Computed values

According to r2SCAN, Li3Ag4AuSi4P8 (P2, no. 3) has a B0 of 80 GPa.
According to r2SCAN+U, Rh2O3(II)-type Fe2O3 (Pbcn) has a mass density of 5.38 g/cm^3 and an energy above the lowest-energy combination of other phases of 58 meV per atom. Experiment gives Fe2O3 (hematite, R-3c) a density of 5200 kg/m³ (293 K).
According to perturbation theory (r2SCAN), Si4TeS2 (Pmn2_1, no. 31) (temperature: 900, bands: hse06, carriers: holes, doping: 19) has an electronic contribution to the dielectric constant as entered in AMSET of 9.8.
According to r2SCAN, NaCa3Gd4Ti3Ta4NbO28 (P2/m, no. 10) has a largest atomic magnetic moment of 6.81 Bohr magnetons, a saturation magnetization of 0.00 T and an energy advantage of parallel spin alignment over the best alternative arrangement of -1.5 meV per magnetic atom.
At the r2SCAN level, MgW3O8 (P-1) shows a mass density of 8.86 g/cm^3, an energy above the lowest-energy combination of other phases of 51 meV per atom, an E_coh per atom of 6.36 eV per atom and a total DOS at the Fermi energy of 0.19 per eV per atom.
At the r2SCAN+rVV10 level, mercury cadmium zinc phosphide (Hg3Cd2ZnP12) (C222_1, no. 20) shows a B0 of 47 GPa.
At the r2SCAN level, Na2BiSbSe4(221) surface (C2, no. 5) shows an E_surf of 0.25 J m-2.
According to r2SCAN, a (10-11)-oriented surface of magnesium iridium antimonide (Mg2Ir3Sb) (P-3m1, no. 164) has an E_vac − EF of 4.23 eV.